Computed values

r²SCAN predicts that Sc3AsTe3 [#11] has an elastic shear modulus of 31 GPa and a modulus of elasticity in tension of 76 GPa.

r²SCAN gives Ba2Pt3 [#166] an elastic shear modulus of 24 GPa and a modulus of elasticity in tension of 63 GPa.

r²SCAN predicts that Th5GeSe4 [#87] has an elastic shear modulus of 34 GPa and a modulus of elasticity in tension of 91 GPa.

r2SCAN+rVV10 gives AgGe2Te3 [P-1] an elastic shear modulus of 7 GPa and a modulus of elasticity in tension of 20 GPa.

r2SCAN+D4 predicts that As3TeSe2 [#164] has an elastic shear modulus of 23 GPa and a modulus of elasticity in tension of 58 GPa.

r²SCAN predicts that Sc2NiAg [#123] has an elastic shear modulus of 35 GPa and a modulus of elasticity in tension of 94 GPa.

GGA-PBEsol predicts that Sr2ThO4 [Pbam] has an elastic shear modulus of 49 GPa and a modulus of elasticity in tension of 126 GPa.

r2SCAN+rVV10 predicts that MgCd2Se3 [#9] has an elastic shear modulus of 15 GPa and a modulus of elasticity in tension of 42 GPa.